compound & symmetry & theory & high-frequency dielectric constant ε_∞ (r2SCAN) \\
\hline
CuK2P & Cmcm & r²SCAN & 5.79 \\
CdKGeAs2 & P-1 & r²SCAN & 9.01 \\